Calculated properties

Q: What does PBE0@PBE give for the (010) face of alumotantite (AlO4Ta) (16.9 Å film)?
A: The ionization potential is 8.7 eV.

Task: estimate the optB88-vdW result for a free-standing 2D crystal of monoclinic ordered PdTe0.5Se1.5 (#4) (2 layers) (remark: doubtful).
Answer: ionization potential 4.9 eV

Task: estimate the r2SCAN meta-GGA result for the (110) face of rock-salt SSr (16.9 Å film).
Answer: ionization potential 4.3 eV

Q: What does DFT (PBEsol) give for a (001)-cut slab of O2Sn (about 8 Å thick, with S for the outermost O)?
A: The ionization potential is 6.6 eV.

Q: What does DFT-LDA give for the (0001) surface of geikielite (MgTiO3) (R-3) (9.2 Å film)?
A: The ionization potential is 6.0 eV.

Q: What does DFT (PBE) give for the (100) face of orthorhombic Al2As3Ga (#44) (8.1 Å film)?
A: The ionization potential is 5.2 eV.

Q: What does DFT (PBEsol) give for the (11-20) face of rhombohedral AlO3Y (#167) (10.5 Å film)?
A: The ionization potential is 6.6 eV.

Task: estimate the RPBE result for the (11-20) surface of Mg2HgZnTe4 (R3m) (11.4 Å film).
Answer: ionization potential 5.3 eV

Task: estimate the DFT-LDA result for the (110) face of galena (PbS) (#225) (4.2 Å film).
Answer: ionization potential 5.0 eV
When PbS (Fm-3m) is measured, the ionisation energy is 5 eV (photoemission threshold).

Q: What does rev-vdW-DF2 give for a free-standing 2D crystal of monoclinic AuI4Tl (#14) (1 layer)?
A: The ionization potential is 6.1 eV.

Q: What does DFT (PBE) give for the (110) face of halite (ClNa) (21.8 Å film)?
A: The ionization potential is 6.2 eV.
Measurements on ClNa (Fm-3m) find an ionisation energy of 8.54 eV (photoelectric threshold).

Task: estimate the r²SCAN+D3(BJ) result for a free-standing 2D crystal of monoclinic ordered Hf0.5Zr0.5Se2 (#12) (1 layer).
Answer: ionization potential 5.9 eV